Calculated properties

| compound | symmetry | system | functional | remark | result |
|---|---|---|---|---|---|
| diamond cubic Si | - | substitutional silver ($\mathrm{Ag_{Si}}$), net magnetization 1 μB (q = 0), 2 μB (q = -1) | DFT-HSE06 | the spin is unsure; such barriers missed their lab check, and real ones can be far lower | Marcus capture barrier (electron capture at charge 0) 0.36 eV |
| baddeleyite (ZrO$_{2}$) | - | zirconium-site vacancy ($\mathrm{V_{Zr}}$), overall spin moment 0 μB when the defect charge is -2, 1 μB when it is -3, metastable arrangement when it is -2 | HISS | one charge is never the lowest (negative U); a lower electronic state was found; one vibration describes it poorly; from an extrapolated curve; such barriers missed their lab check, and real ones can be far lower | Marcus capture barrier (electron capture at charge -2) 0.00 eV |
| beta-Ga$_{2}$O$_{3}$ | - | substitutional nitrogen on the oxygen site ($\mathrm{N_{O}}$), O sublattice position coordinated by 3 Ga atoms, mean separation 1.91 Å, total spin magnetization 0 μB (charge state +3), 1 μB (charge state +2), metastable state of the +3 defect | DD-r²SCAN | one charge is never the lowest (negative U); a lower electronic state was found; such barriers missed their lab check, and real ones can be far lower | Marcus capture barrier (electron capture at charge +3) 1.22 eV |
| low quartz (SiO$_{2}$) | - | substitutional beryllium on the silicon site ($\mathrm{Be_{Si}}$), net magnetization 1 μB (q = +1), 0 μB (q = 0) | HISS | the same atoms are lower as another defect; the spin is unsure; the carrier changes its orbital on the way; such barriers missed their lab check, and real ones can be far lower | Marcus capture barrier (hole capture at charge 0) 0.02 eV |
| c-In$_{2}$O$_{3}$ | - | substitutional sulfur on the oxygen site ($\mathrm{S_{O}}$), net magnetization 0 μB (q = +2), 1 μB (q = +1) | HISS | a lower electronic state was found; one charge is never the lowest (negative U); the host also self-traps holes; from an extrapolated curve; such barriers missed their lab check, and real ones can be far lower | Marcus capture barrier (hole capture at charge +1) 0.00 eV |
| wurtzite GaN | - | substitutional antimony on the nitrogen site ($\mathrm{Sb_{N}}$), net magnetization 2 μB (q = +2), 1 μB (q = +1) | DD-r²SCAN | the spin is unsure; such barriers missed their lab check, and real ones can be far lower | Marcus capture barrier (hole capture at charge +1) 0.03 eV |
| 4H-SiC | - | substitutional iridium on the silicon site ($\mathrm{Ir_{Si}}$), at the h site of Si, total magnetic moment 1 μ_B for q = 0 and 2 μ_B for q = -1 | DD-r²SCAN | such barriers missed their lab check, and real ones can be far lower | Marcus capture barrier (electron capture at charge 0) 0.47 eV |
| β-Si$_{3}$N$_{4}$ | - | interstitial nitrogen ($\mathrm{N_{i}}$), overall spin moment 0 μB when the defect charge is -1, 1 μB when it is -2, metastable arrangement when it is -1 | DFT-r2SCAN | one charge is never the lowest (negative U); from an extrapolated curve; such barriers missed their lab check, and real ones can be far lower | Marcus capture barrier (electron capture at charge -1) 0.07 eV; Marcus capture barrier (hole capture at charge -2) 0.07 eV |
| baddeleyite-type HfO$_{2}$ | - | carbon interstitial ($\mathrm{C_{i}}$), overall spin moment 0 μB when the defect charge is +4, 1 μB when it is +3, metastable arrangement when it is +4 | DD-r²SCAN | one charge is never the lowest (negative U); other motions may carry the capture; such barriers missed their lab check, and real ones can be far lower | Marcus capture barrier (electron capture at charge +4) 0.26 eV |
| diamond-cubic Ge | Fd-3m | interstitial Ti, net spin 2 μB at charge +2 and 3 μB at charge +1 | DD-r²SCAN | such barriers missed their lab check, and real ones can be far lower | Marcus capture barrier (electron capture at charge +2) 1.56 eV; classical capture barrier from the configuration-coordinate curves (hole capture at charge +1) 0.00 eV; Marcus capture barrier (hole capture at charge +1) 0.00 eV |
| ordered Hf$_{0.5}$Zr$_{0.5}$O$_{2}$ | No. 7 | substitutional manganese on the hafnium site ($\mathrm{Mn_{Hf}}$), net magnetization 3 μB (q = 0), 4 μB (q = -1) | HISS | such barriers missed their lab check, and real ones can be far lower | Marcus capture barrier (electron capture at charge 0) 1.41 eV |
| wurtzite AlN | P63mc | Si on N's site, net spin 2 μB at charge +3 and 3 μB at charge +2 | HISS | one charge is never the lowest (negative U); the spin is unsure; a lower electronic state was found; one vibration describes it poorly; such barriers missed their lab check, and real ones can be far lower | Marcus capture barrier (electron capture at charge +3) 0.79 eV; classical capture barrier from the configuration-coordinate curves (hole capture at charge +2) 0.01 eV; Marcus capture barrier (hole capture at charge +2) 0.01 eV |